r²SCAN+rVV10 predicts that a free-standing (001) film of 6 cation layers cut from θ (C2/m) Al2O3 (indexed on a 11.8 × 2.9 × 5.6 Å cell, bare) (remark: not checked against measurements) has a surface stress along the cell's 2.90 Å edge (positive if tensile) of -1.40 N/m and a surface stress perpendicular to the cell's 2.90 Å edge (positive if tensile) of 3.31 N/m.